Simulation summary

We ran PET-OMat-S (machine-learned potential) on the indium aluminum nitride In₂AlN₃ (space group P3̄m1) (9 GPa) and found that its lattice thermal conductivity at room temperature, averaged over x, y and z is 9.552 W m-1 K-1, its lattice thermal conductivity κ_⊥ (normal to c) at room temperature is 9.531 W m-1 K-1, its κ_L,c(300 K) is 9.593 W m-1 K-1 and its isotropic average of the lattice thermal conductivity tensor at room temperature in the absence of isotopic disorder is 9.561 W m-1 K-1.